{"formula": "amorphous In-Ga-Zn-O (In:Ga:Zn = 1:2:1)", "case": "O atom (neighbours Ga at 1.94 Å (which has 4 O), Ga at 2.12 Å (5 O), In at 2.15 Å (6 O), In at 2.30 Å (4 O); 2.18 Å from the defect) at an O vacancy with one H 3.5 Å away (charge -1; as H on metal; the missing O was bonded to 1 In and 2 Ga; the metals nearest to the vacant site are In at 1.5 Å, Ga at 1.7 Å, In at 2.6 Å, Ga at 2.9 Å and Ga at 3.2 Å)", "xc": "LAK ΔSCF on r2SCAN geometries", "remark": "not checked against measurements; a learned potential made the glass; metals trap two of the electrons, and in HSE06 such forms are almost never as stable as charge +1; without the cell's charged background, about 0.2 eV higher per unit of positive charge", "O 1s core-level binding energy shift relative to the O average in the defect-free film [eV]": -1.30}
{"formula": "third transition state in the aqueous cleavage of the Ge-Si bond of GeH(OH)2-SiH3 (a cluster model of SiGe) by F⁻ with NH4⁺", "case": "3 further explicit waters, etchant at 1 mol/L, its parts already together, associative path; at this point: H transfer", "xc": "ωB97M-V/SMD//B3LYP-D4", "net atomic charge of the germanium centre from intrinsic atomic orbitals [e]": 1.51, "leaving Si atom charge (IAO) [e]": -0.06}
{"formula": "hydroxylated α-phase Al2O3(0001) at 15.3 bridging OH per nm²", "case": "reaction O-H* + SiMeCl3 → O-SiMeCl2* + HCl (first ligand exchange), 1.37 nm² supercell", "xc": "r2SCAN+rVV10", "remark": "this method missed its lab check on barriers", "activation energy from the adsorbed state [eV]": 1.05, "energy of the transition state with respect to the infinitely separated reactants [eV]": 0.53, "largest energy rise from any state to any later state along the reaction coordinate, including product desorption [eV]": 1.05}
{"formula": "cubic gallium phosphide", "case": "Ga_i defect, total magnetization (μB): 1 for q = 0, 0 for q = -1", "xc": "r2SCAN meta-GGA", "remark": "one charge is never the lowest (negative U); such values missed their lab check", "spectral width of the emission at T = 0 K (e⁻ capture, initial q = 0) [eV]": 0.15, "emission FWHM at 0 K for hole capture in charge state -1 [eV]": 0.10}
{"formula": "ligand redistribution RhF6(g) + SiCl4(g) → RhClF5(g) + SiCl3F(g)", "xc": "r2SCAN-D4//ωB97X-D3(BJ)", "remark": "not checked against measurements", "enthalpy change from reactants to products at 298 K [kJ/mol]": -82.8}
{"formula": "zirconium nitride", "sg": "No. 225", "case": "Pd in solid solution, chemical potentials bounded by the elemental phases or spontaneous vacancy formation, competing compounds not considered", "xc": "RPBE on r2SCAN geometries", "remark": "not checked against measurements", "Zr-rich equilibrium activation enthalpy of interstitial diffusion, with its most stable site as the zero of energy [eV]": 5.96, "N-rich equilibrium activation enthalpy of interstitial diffusion, with its most stable site as the zero of energy [eV]": 6.85}
{"formula": "the reaction AlH2(hfac)* → AlH2* + hfac* on Cu(111)", "case": "hfac: hexafluoroacetylacetonate", "xc": "rev-vdW-DF2", "remark": "this method missed its lab check; DFT didn't follow the whole path", "transition-state energy referenced to the vapor-phase reactant [eV]": 0.37}
{"formula": "H-terminated diamond(001)-(2×1)", "case": "neutral Si atom on C's site, 1.01 nm² surface cell", "xc": "r2SCAN+rVV10", "remark": "this method missed its lab check", "energy of the atom in the sixth layer relative to the ninth layer [eV]": -0.02}
{"formula": "protolytic elimination of HCl from SnH2Cl2 + H2 to form SnH3Cl in the gas phase", "xc": "transition-state theory with Eckart tunneling on ωB97M-V//ωB97X-D3(BJ)", "remark": "this method missed its lab check on rates", "log10 of the fraction of collisions leading to reaction at 100 °C (high-pressure limit)": -27.7, "log10 of the fraction of collisions leading to reaction at 200 °C (high-pressure limit)": -22.5, "log10 of the fraction of collisions leading to reaction at 300 °C (high-pressure limit)": -19.2, "log10 of the fraction of collisions leading to reaction at 400 °C (high-pressure limit)": -16.8}
{"formula": "amorphous Ga2O3", "case": "O atom (bonded to 3 Ga; 3.64 Å from the defect) at interstitial H (charge +1; as a hydroxyl; nearest metals Ga at 2.4 Å, Ga at 2.4 Å, Ga at 2.8 Å, Ga at 3.0 Å and Ga at 3.3 Å)", "xc": "HSE06 on r2SCAN geometries", "remark": "such values missed their lab check; a learned potential made the glass", "¹⁷O C_Q [MHz]": 6.93}
{"formula": "F/AlN(0001) at θ = 0.75 F per surface Al", "case": "surface F atom (bonded to Al; 0.1 Å below the adsorbate-free surface's top heavy atom; one of 4 alike) beside intact adsorbed PH3, adsorption density 1.00 nm⁻²", "xc": "PBEsol ΔSCF on r2SCAN+rVV10 geometries", "remark": "its lab check passed, but had no case like this; the slab has an unscreened polarization field; the slab's own field lowers the top's lines by roughly 0.55 eV against the substrate's; a bond of the surface opens", "BE(F 1s) relative to E_vac of the surface prior to adsorption (single-line experimental calibration) [eV]": 690.49}
{"formula": "reaction Rh(EtCp)* → Rh(cyclo[C(CHCH3)CHCHCHCH])* + H* on Rh(100)", "xc": "harmonic transition-state theory on rev-vdW-DF2", "remark": "this method missed its lab check on barriers; an adsorbate's ring lies on the surface, and has nearly left its metal", "log10(k_rev/s⁻¹) at 300 °C, per site at unit coverages": 0.8}
{"formula": "3C-silver", "case": "vacancy-assisted diffusion of substitutional Sn on Ag sites, path: the lowest for long-range travel", "xc": "r2SCAN meta-GGA", "remark": "a rival form or path lies close; the same calculation in PBEsol missed its lab check", "lowest eigenvalue of the saddle-point elastic dipole tensor relative to the orientation-averaged ground state (positive for lattice expansion) [eV]": -0.1, "middle eigenvalue of ΔP = P_saddle − ⟨P_ground state⟩, with ⟨ ⟩ the average over orientations (positive for lattice expansion) [eV]": 0.6, "ΔP_max, largest principal elastic dipole of the transition state after subtracting the orientation-averaged ground-state dipole (positive for dilatation of the crystal) [eV]": 5.6}
{"formula": "amorphous In-Zn oxide (In:Zn = 1:5)", "case": "In atom (bonded to 4 O; to 5 O without the defect; 2.42 Å from the defect) at an O vacancy with one H 2.3 Å away (charge -1; as H on metal; the missing O was bonded to 1 In and 4 Zn; the metals nearest to the vacant site are Zn at 1.5 Å, Zn at 1.7 Å, Zn at 2.0 Å, Zn at 2.4 Å and In at 2.4 Å)", "xc": "HSE06 on r2SCAN geometries", "remark": "such values missed their lab check, which had only other elements; a learned potential made the glass; it may ionize in a larger cell; metals trap two of the electrons, and in HSE06 such forms are almost never as stable as charge +1", "¹¹⁵In C_Q [MHz]": 162}
{"formula": "SiH2F(ads) → SiH2(ads) + F(ads) on clean Si-terminated ZrSi2(021), axes c < a < b", "xc": "r2SCAN+rVV10//rev-vdW-DF2", "remark": "not checked against measurements", "reaction energy with each species adsorbed separately [eV]": -0.25}
{"formula": "amorphous In-Ga mixed oxide with a molar In-to-Ga ratio of 3:1", "case": "O atom (neighbours Ga at 1.86 Å (which has 5 O), In at 2.15 Å (6 O), In at 2.15 Å (6 O), In at 2.27 Å (6 O)), quenched structure 6, no defects, broadening of 1 eV, energy axis shifted so the ZnO peak matches experiment", "xc": "r2SCAN with a full core hole", "remark": "such values missed their lab check; a learned potential made the glass", "leading-edge position of the O K-edge XAS at σ_abs = 0.25 Mb [eV]": 532.22, "O K-edge absorption centroid position in the 528–548 eV window [eV]": 538.87, "O K-edge XANES peak energy (peak 1 of 2) [eV]": 534.2, "O K-edge absorption peak energy (2nd of 2 peaks) [eV]": 540.5}
{"formula": "decomposition of surface-bound MoF6 to surface-bound MoF5 and F on Mo(110) with 23.2 coadsorbed B atoms per nm²", "case": "surface cell area 1.12 nm²", "xc": "optB88-vdW//rev-vdW-DF2", "remark": "this method puts whole depositions too far uphill; a ligand has nearly left the adsorbed molecule", "reaction energy with each species adsorbed separately [eV]": -1.55}
{"formula": "single Ti atom adsorbed at the B step edge (triangular microfacet) of Os(0001)", "xc": "transition-state theory on RPBE with r2SCAN+rVV10's prefactor", "remark": "the same calculation in r2SCAN+rVV10 missed its lab check on barriers", "hop frequency per pathway on the terrace at 25 °C [s⁻¹]": 690000, "hop frequency per pathway on the terrace at 100 °C [s⁻¹]": 1.5e+07, "hop frequency per pathway on the terrace at 250 °C [s⁻¹]": 5.3e+08, "hop frequency per pathway on the terrace at 400 °C [s⁻¹]": 3.8e+09}
{"formula": "decomposition of ScI2* to ScI* and I* on the Sc/Si-terminated (010) surface of ScSi indexed with c < a < b", "xc": "harmonic transition-state theory on r2SCAN+rVV10//rev-vdW-DF2", "remark": "the same calculation in rev-vdW-DF2 missed its lab check on barriers", "log10(k_1/s⁻¹), forward step, T = 200 °C": 1.6, "log10(k_1/s⁻¹), forward step, T = 300 °C": 3.5, "log10(k_1/s⁻¹), forward step, T = 400 °C": 4.8, "log10(k_rev/s⁻¹) at 300 °C, per site at unit coverages": 9.0}
{"formula": "the gas-phase ligand exchange Co(acac)2 + SiCl4 → Co(acac)Cl + SiCl3OC(CH3)(CHC(CH3)(O))", "case": "acac: acetylacetonate", "xc": "transition-state theory with Eckart tunneling on PBE0-D3(BJ)//ωB97X-D3(BJ)", "remark": "not checked against measurements", "log10 k at 100 °C (high-pressure limit, k in cm³ molecule⁻¹ s⁻¹)": -19.9, "log10 k at 200 °C (high-pressure limit, k in cm³ molecule⁻¹ s⁻¹)": -18.9, "log10 k at 300 °C (high-pressure limit, k in cm³ molecule⁻¹ s⁻¹)": -18.2, "log10 k at 400 °C (high-pressure limit, k in cm³ molecule⁻¹ s⁻¹)": -17.7}
{"formula": "anatase TiO2 co-doped with 1 Be and 1 W on Ti sites per 16 formula units", "case": "lowest-energy configuration found, zero stress, space group P1", "xc": "DD-PBE0 on r2SCAN+rVV10 geometries", "remark": "not checked against measurements", "theoretical energy band gap [eV]": 3.50}
{"formula": "bare bixbyite In2O3(111)", "case": "etch step *InF2 + HF(g) → *InF2-F + H (on 1 O), where F is shared with In and In (HF splitting its H-F bond; once the site has reacted with 2 HF), 1.78 nm² cell", "xc": "r2SCAN+rVV10", "remark": "not checked against measurements; an adsorbed atom ends beneath the surface; other bonds change too", "energy change for the same dissociation from isolated reactants to the lowest-energy product found, in any bonding arrangement [eV]": -0.78}
{"formula": "monoclinic zirconium dioxide", "sg": "No. 14", "case": "Cl_O defect, 3-fold Zr-coordinated O site, mean distance 2.09 Å, total magnetic moment 0 μB for q = +3 and 1 μB for q = +2, metastable configuration for q = +2", "xc": "HISS", "remark": "it has rearranged away from the named sites; the same atoms are lower as another defect; one charge is never the lowest (negative U); the host also self-traps holes; such values missed their lab check", "vertical optical ionization energy, hole to the valence band, initial charge state +3 [eV]": 5.04}
{"formula": "Si(100)-(2×1), with one Cl on each dimer atom", "case": "etch step (*Si)2(*SiCl)SiCl + F(g) → (*Si)2SiClF + *SiCl• (F• breaking the Si-Si dimer bond), 1.18 nm² cell", "xc": "HSE06-D3(BJ)//r2SCAN+rVV10 with a CCSD(T) cluster correction", "remark": "not checked against measurements", "reaction energy from the separated reactants to the product [eV]": -3.61}